| crystal | space group | system | method | remark | result |
|---|---|---|---|---|---|
| amorphous Si52N56H16 (a model of Si-rich SiN:H at 13 at.% H concentration) | - | one He atom, at one cell's bottleneck, in a ring of 6 Si and 4 N atoms, centred 1.85 Å from the nearest atom of the undisturbed glass, closest contact He to N 2.12 Å, at the transition state | r2SCAN+rVV10 | the glass is a bond-switching model | He Bader charge -0.05 e; maximum displacement d_max of any glass atom 0.28 Å; distortion energy of the glass matrix 0.24 eV |
| added helium atom in amorphous WSi2 | - | in one cell, at the most stable site, with nearby atoms Si 2.55, Si 2.64, Si 2.68, Si 2.69, Si 2.71, Si 2.73, Si 2.75, W 2.96, W 3.39, W 3.41, W 3.44, W 3.45, W 3.55, W 3.61, W 3.76 Å away | DFT-r2SCAN | a most stable site has a host atom moved to another place, and a lower one may have been missed; a learned potential made the glass | He Bader charge -0.07 e; approx. partial volume V_He 5.6 Å³; Δr_max over all host atoms (found for Si) 3.00 Å |
| cubic tungsten | Pm-3n | He_i, another low site, He next to 4 W, 1.61 Å from the nearest ideal W site | DFT-r2SCAN | - | Bader charge on He -0.20 e; V_Bader(He) 3.4 Å³ |